| Compound | Case | Method | Remark | Result |
|---|---|---|---|---|
| S in place of Si at the interface of NiSi(010) on Si(001) | 1.69×10¹⁴ per cm² | DFT (r2SCAN) | a nearly equal site gives another shift; an idealized interface; this method failed its lab check | segregation energy (from the interior of Si) -1.55 eV; segregation energy (from the interior of NiSi) -1.20 eV; partition energy (inside NiSi less inside Si) -0.35 eV; shift of the electron barrier (doped less clean) -0.23 eV |
| Cu as an interstitial at the interface of Al0.25Ga0.75As on GaAs(001) | 0.78×10¹⁴ per cm² | DFT (r2SCAN) | - | segregation energy (from the interior of GaAs) -0.08 eV; segregation energy (from the interior of Al0.25Ga0.75As) 0.00 eV |